Simulation summary

| compound | case | functional | remark | principal component of A(¹⁷O) with the smallest absolute value [MHz] | ¹⁷O HFC principal value A$_{ii}$ (second largest in magnitude) [MHz] | ¹⁷O principal hyperfine coupling constant (largest in magnitude) [MHz] | core-polarisation term of the isotropic ¹⁷O HFCC [MHz] |
|---|---|---|---|---|---|---|---|
| low quartz (SiO$_{2}$) | vacant Si site (VSi), charge -1, spin 1/2, about C1 symmetry, nucleus: O with 1 O at 1.44 Å and 1 Si at 1.74 Å, part of the defect, 2.92 Å from the atom with the most spin | HSE06 | this charge is never the stable one | 0.42 | 1.28 | -5.30 | 0.97 |